Simulation summary

* TiGeO₄(1 0 0) (#65): r2SCAN+rVV10 semilocal electron affinity 6.10 eV, semilocal ionisation energy 7.82 eV
* Ti₂NbO₆ (#136): DFT-r2SCAN density 4.81 g/cm³, energy above competing phases 11 meV/atom, cohesive energy 6.77 eV/atom, states at Fermi level 0.32 per eV per atom
* W₃Cr₅(0 1 3) (#38), NSP calculation: DFT-PBEsol surface energy 3.67 J/m2
* HfTi₄N₄ (#12), slab: large: DFT-r2SCAN (remark: −2.82 eV and −4.31 eV on other faces) adsorption energy of CO by r2SCAN -3.442 eV
* BaHf(BO3)2 (R-3), (0001) surface: DFT-r2SCAN ionization energy 4.31 eV
* CoSbS (P213): r2SCAN+rVV10 energy of formation -0.38 eV/atom
* B1 InN: DFT-HSE06 energy of formation 0.28 eV/atom; vs experiment: InN (P63mc): formation enthalpy -4.2 kcal/mol (298 K)
* Y₂Si₃O₉ (#193): DFT-r2SCAN volume 13.3 Å³/atom
* TaNb₂B₄(1 1 4) (#71): DFT-r2SCAN surface energy 2.97 J/m2
* Ba₄SnS₅ (#166): r2SCAN+rVV10 shear modulus 26 GPa, Young's modulus 66 GPa
* CuAgAu2 (P4/mmm): DFT-r2SCAN bulk modulus 140 GPa
* AgCuHgSnS₄ (#82), neutral Vac_S: DFT-r2SCAN change of the net moment by a vacancy 0.00 μB
* MnAu₈(1 1 0) (#139): DFT-r2SCAN adsorption energy of H by r2SCAN 0.11 eV, adsorption energy of O by r2SCAN 2.11 eV, adsorption energy of H less that of O by r2SCAN -2.00 eV
* Mn₃Co₄Ge (#139): DFT-r2SCAN bulk modulus 206 GPa
* Hg₅TeSe₄ (#160): r2SCAN+rVV10 volume 30.1 Å³/atom
* MgIn₂GeN₄ (#121), neutral Vac_Ge: DFT-r2SCAN change of the net moment by a vacancy 0.00 μB